First-principles data

Within GGA-PBEsol, Cu1 O2 Rb3 in P2_1/c, monoclinic (+6.75% shear strain between [100] and [010]) is found to have a mean NN distance of 2.286 Å, a shortest Cu nearest-neighbour distance of 1.791 Å and a longest Cu–neighbour distance in the first coordination sphere of 1.801 Å.